Computed values

| Compound | Space group | System | Method | Result |
|---|---|---|---|---|
| Cd2SnGeP4 | I-4, no. 82 | - | r2SCAN+rVV10 | r2SCAN phonon thermal conductivity in the a direction at 300 K from Boltzmann transport theory 13.91 W/mK; κL along b at 300 K (r2SCAN, phonon BTE) 13.91 W/mK; c-axis κ_lat at 300 K from first-principles Boltzmann transport (r²SCAN) 12.60 W/mK; phonon mean free path at 50% cumulative lattice thermal conductivity at 300 K (BTE, r2SCAN) 323.4 nm; κL (avg., isotopically pure, 300 K, r2SCAN-BTE) 14.09 W/mK; relative weight of four-phonon processes in the scattering of heat-conducting phonons at 300 K (r2SCAN Boltzmann transport) 15.4 % |
| Bi3W2AsO12 | P1, no. 1 | - | HSE06 | theoretical Eg (direct) 3.57 eV |
| ZnAlSbTe | R3m | - | r2SCANh | mean atomic volume 29 Å3/atom |
| ZrCuSiAs-type LaZnAsO | - | - | r2SCANh | ΔHf -2.1 eV/atom |
| SrBiO3 | R3, no. 146 | - | r2SCAN, without spin-orbit coupling, at 300 K | electron density-of-states effective mass 6.27 m_e; hole DOS mass 26.99 m_e |
| MnP-type MoAs | - | - | r²SCAN | degree of cancellation of the positive thermal expansivity contribution by negative-γ phonon modes at T = 300 K (r2SCAN meta-GGA) 0.00 %; r2SCAN full-QHA average linear CTE at 300 K 8.8 ppm/°C; product of the modulus of elasticity E and the squared mean coefficient of linear thermal expansion at 300 K from r²SCAN 15.8 J/(m³ K²) |
| Rb2Zn3O4 | C2/c | - | r²SCAN | bulk elastic modulus 64 GPa |
| Hg2SnSiAs4 | I-4, no. 82 | - | r²SCAN | mean atomic volume 26 Å3/atom |
| orthorhombic LaInO3 | Pnma | - | r²SCAN | electronic contribution to the dielectric constant from r2SCAN 4.48 |
| HgTl5Te2 | I4/mcm, no. 140 | (001) slab | r²SCAN | vacuum work function 3.2 eV |
| Hf3Cu4Si4 | Immm, no. 71 | - | r²SCAN | bulk elastic modulus 164 GPa |
| MnAl2O4 spinel | - | - | Boltzmann equation in r2SCAN+U | relative contribution of phonon coherences to the lattice thermal conductivity at 300 K (BTE, r2SCAN+U) 3.65 %; mean relative phonon linewidth at 300 K (BTE, r2SCAN+U) 1.09 % |
| Ga2TiO5 | Cmcm, no. 63 | - | HSE06 | theoretical bandgap energy 4.6 eV |
| FeTiO3 | P-1, no. 2 | - | r2SCAN+U, with HSE06's ε∞ | highest zone-centre vibrational frequency including the LO shift 777 cm⁻¹; greatest of the three principal refractive indices 2.35 |
| antiperovskite Mg3AsN | Pm-3m, no. 221 | - | HSE06 | theoretical Eg (direct) 2.31 eV |
| CsCuO2 | Cmcm, no. 63 | - | r2SCAN+U | κph,a (300 K, r2SCAN+U BTE) 1.08 W/mK; κ_lat,b (300 K, BTE, r²SCAN+U) 1.16 W/mK; phonon thermal conductivity in the c direction at 300 K from the BTE with r2SCAN+U force constants 11.62 W/mK; phonon thermal conductivity κph in the direction where it is highest, from the Boltzmann equation with r2SCAN+U at 300 K 11.62 W/mK; MFP above which phonons contribute half of κL at 300 K from the Boltzmann transport equation with r²SCAN+U 8.6 nm; directionally averaged isotopically pure lattice thermal conductivity κ_lat at 300 K from the Boltzmann transport equation with r²SCAN+U 4.70 W/mK |
| alpha-GeSe | Pnma, no. 62 | - | AMSET without the carriers' screening of phonons (r2SCAN's bands fitted to HSE06's, with spin-orbit coupling) | Fröhlich scattering fraction for electrons in the impurity-free crystal at 300 K 78 %; ratio of the maximum n-type power factor along the best axis to the worst-axis power factor at the same carrier concentration (AMSET, 300 K) 2.4; AMSET-calculated best-axis power factor (PF) at 300 K, maximized over electron concentration 51.0 μW/(cm K²); electrical conductivity at an electron concentration of 10¹⁹ cm⁻³ and 300 K (AMSET) 146 S/cm; AMSET carrier mobility at an n-type doping level of 10¹⁹ cm⁻³ and T = 300 K 91 cm²/(V s) |
| Mg2ZnAs2 | P3m1 | - | HSE06 | theoretical bandgap energy 1.1 eV |
| double perovskite Ba2CoWO6 | - | - | Meep, on r2SCAN with the gap of HSE06 | extinction ratio of the wire-grid polariser at a wavelength of 193 nm 28.3 dB; WGP transmission T (λ = 193 nm) 29 % |
| Hf2MoSi2 | P4/mbm, no. 127 | - | r²SCAN | magnetic moment per atom 0.0 μ_B/atom |
| Zn2TeS | I-42d, no. 122 | - | DD-r2SCANH with spin-orbit coupling | DD-r²SCANH direct–fundamental gap difference Eg,dir − Eg 0.00 eV |
| Sc4O | Cmce | wavelength: 633, thickness: 10 | GGA-PBEsol | b* 4; CIE 1976 a,b chroma 5; solar absorptance of a flat surface 48 %; visible light transmission (VLT) at 10 nm film thickness 36 %; photon-energy span of the hyperbolic band 0.00 eV; reflectance difference between polarizations at 633 nm 2 points |
| In6WO12 | R-3, no. 148 | - | r2SCAN+rVV10 | ΔHf -2.0 eV/atom |
| Cd3PI3 | Pm, no. 6 | - | r²SCAN | rigidity modulus 8 GPa; modulus of elasticity in tension 22 GPa |